DFT results

The (11-20) surface of ZrNiGe (P63mc) (8.1 Å film) was studied in r2SCAN, where its vacuum work function equals 4.1 eV.

tetragonal CaCoF4 (I41/a, no. 88) was studied in PBEsol, where its cell volume per atom equals 12 Å3/atom.

Within PBEsol, the (11-20) face of trigonal FeCoNi2 (P-3m1, no. 164) (3.7 Å film) is found to have a vacuum work function of 4.5 eV.

Within LDA, Ge substituting for Al (next to 8 Ni) in Ni3CuAl4 (Pmmm) (1 in 16) (remark: doubtful: it includes the strain energy of another functional's geometry) is found to have a substitution energy E_sub of 1.1 eV.

WMo4Al (P-1) was studied in EAM (force field), where its bulk modulus equals 212 GPa.

The (110) surface of MoRh3Al2 (P4/mmm) (6.1 Å film) was studied in vdW-DF-cx, where its density of electronic states g(E) within roughly 0.2 eV on either side of the Fermi level equals 0.753 states/eV per atom.

Within r2SCAN+D4, the (010) face of monoclinic Al2NP (Cm, no. 8) (3.5 Å film) is found to have an E_vac − E_VBM of 6.2 eV.

Within HSE06, a (10-10)-oriented film of PdAuSb2 (about 15 Å thick, with Bi for the outermost Sb) is found to have a theoretical energy gap of 0.0 eV.